DFT results

According to r2SCAN+U, rhombohedral molybdenum trifluoride (MoF3) (R-3c) has a largest atomic moment of 1.75 μB, a magnetisation of 0.00 T and a lead of parallel spins over the best other order of -12 meV per magnetic atom. Experiment gives MoF3 (R-3c) an ordered moment of 3 μB (distorted ReO3 type, for Mo).
According to HSE06 hybrid DFT, BaNiS2 (I212121) has a largest atomic moment of 1.52 μB and a magnetisation of 0.00 T.
According to HSE06 hybrid DFT, rhombohedral Fe2GaMoO6 (R3) has a largest atomic moment of 3.94 μB, a magnetisation of 0.79 T and a lead of parallel spins over the best other order of 62 meV per magnetic atom.
According to r2SCAN meta-GGA, tetragonal Ca2MnCuSi2 (P4/nmm) has a largest atomic moment of 3.73 μB, a magnetisation of 0.00 T, a size of the spin polarisation at Fermi level of 0.0 % and a lead of parallel spins over the best other order of -303 meV per magnetic atom.
According to r2SCAN meta-GGA, Fe4SiP (P-6) has a largest atomic moment of 2.45 μB, a magnetisation of 1.36 T, a size of the spin polarisation at Fermi level of 55 % and a lead of parallel spins over the best other order of 32 meV per magnetic atom.
At the r2SCAN+U level, triclinic Fe3TiO6 (P1) shows a largest atomic moment of 3.87 μB, a magnetisation of 0.00 T and a lead of parallel spins over the best other order of -70.7 meV per magnetic atom.
According to r2SCAN meta-GGA, orthorhombic W2FeB2 (Immm) (remark: the magnetic order is undecided) has a largest atomic moment of 1.61 μB, a magnetisation of 0.00 T, a size of the spin polarisation at Fermi level of 0.0 % and a lead of parallel spins over the best other order of -2 meV per magnetic atom.
At the r2SCAN+U level, triclinic V3As4O15 (P1) (remark: the magnetic order is undecided) shows a largest atomic moment of 1.52 μB, a magnetisation of 0.04 T and a lead of parallel spins over the best other order of -8 meV per magnetic atom.
According to r2SCAN+U, triclinic Li5Fe3O8 (P1) has a largest atomic moment of 3.87 μB, a magnetisation of 0.25 T and a lead of parallel spins over the best other order of -63 meV per magnetic atom.
According to HSE06 hybrid DFT, Cu4Mn7O16 (C2/m) has a largest atomic moment of 3.35 μB, a magnetisation of 0.87 T and a lead of parallel spins over the best other order of 26 meV per magnetic atom.
According to r2SCAN meta-GGA, rhombohedral La3Al (R-3m) (remark: the magnetic order is undecided) has a largest atomic moment of 0.19 μB, a magnetisation of 0.06 T, a size of the spin polarisation at Fermi level of 9 % and a lead of parallel spins over the best other order of 0.7 meV per magnetic atom.
At the r2SCAN+rVV10 level, rock-salt neptunium arsenide shows a largest atomic moment of 3.62 μB, a magnetisation of 0.88 T, a size of the spin polarisation at Fermi level of 44 % and a lead of parallel spins over the best other order of 40 meV per magnetic atom. As measured, it has an ordered moment of 2.5 μB (for Np, 4.2 K).
According to r2SCAN+rVV10, tetragonal Zn2BeMnTe4 (I-42m) has a largest atomic moment of 4.36 μB, a magnetisation of 0.00 T and a lead of parallel spins over the best other order of -5 meV per magnetic atom.
According to r2SCAN+rVV10, rhombohedral PbCrO3 (R-3) has a largest atomic moment of 1.81 μB, a magnetisation of 0.33 T, a size of the spin polarisation at Fermi level of 100 % and a lead of parallel spins over the best other order of 15 meV per magnetic atom. As measured, PbCrO3 (perovskite, Pm-3m) has an ordered moment of 1.9 μB (for Cr, neutron diffraction).
According to r2SCAN meta-GGA, tetragonal BaCaFe2O5 (P4/mmm) has a largest atomic moment of 3.58 μB, a magnetisation of 0.00 T and a lead of parallel spins over the best other order of -367.1 meV per magnetic atom.
At the r2SCAN+U level, monoclinic Cs3Co2O5 (P2_1) shows a largest atomic moment of 2.87 μB, a magnetisation of 0.00 T and a lead of parallel spins over the best other order of -241 meV per magnetic atom.
At the r2SCAN+U level, monoclinic Cs3NiO2(O2)2 (C2) (remark: the magnetic order is undecided) shows a largest atomic moment of 0.80 μB, a magnetisation of 0.14 T and a lead of parallel spins over the best other order of 0.6 meV per magnetic atom.
According to r2SCAN meta-GGA, orthorhombic potassium manganese chloride (KMnCl3) (Pnma) has a largest atomic moment of 4.41 μB, a magnetisation of 0.00 T and a lead of parallel spins over the best other order of -58 meV per magnetic atom. In experiments on KMnCl3 (Pnma), the ordered moment is 3.78 μB (orthorhombic, for Mn, 1.4 K).
According to r2SCAN meta-GGA, monoclinic Cu3Ni2SbO6 (C2/m) has a largest atomic moment of 1.63 μB, a magnetisation of 0.00 T and a lead of parallel spins over the best other order of -6 meV per magnetic atom.
At the r2SCAN+U level, monoclinic Ca5Mn4O10 (C2) (remark: the magnetic order is undecided) shows a largest atomic moment of 4.14 μB, a magnetisation of 0.87 T and a lead of parallel spins over the best other order of 0.6 meV per magnetic atom.
According to r2SCAN meta-GGA, tetragonal SrMnSn (P4/nmm) has a largest atomic moment of 4.23 μB, a magnetisation of 0.00 T and a lead of parallel spins over the best other order of -197 meV per magnetic atom.
At the r2SCAN meta-GGA level, K2RhO3 (Cmcm) (remark: the magnetic order is undecided) shows a largest atomic moment of 0.44 μB, a magnetisation of 0.12 T, a size of the spin polarisation at Fermi level of 100 % and a lead of parallel spins over the best other order of 3 meV per magnetic atom.
According to r2SCAN+rVV10, tetragonal Pa2FeSb4 (P-4m2) has a largest atomic moment of 2.07 μB, a magnetisation of 0.00 T, a size of the spin polarisation at Fermi level of 0.0 % and a lead of parallel spins over the best other order of -19.9 meV per magnetic atom.
At the r2SCAN meta-GGA level, triclinic Rb3Fe4(PO4)4 (P1) (remark: the magnetic order is undecided) shows a largest atomic moment of 3.54 μB, a magnetisation of 0.01 T, a size of the spin polarisation at Fermi level of 6 % and a lead of parallel spins over the best other order of 0.0 meV per magnetic atom.